Computed values

Q: What does r2SCAN+U give for Tl3Mg2VF9 (P-3m1, #164)?
A: The opposite-spin valence band edge below the VBM is 2.56 eV and the fully spin-polarised energy range at the bottom of the conduction band is 0.08 eV.

Task: estimate the r2SCAN+U+rVV10 result for CuZn2Cl6 (C2/c, #15).
Answer: opposite-spin valence band edge below the VBM 0.07 eV and fully spin-polarised energy range at the bottom of the conduction band 3.38 eV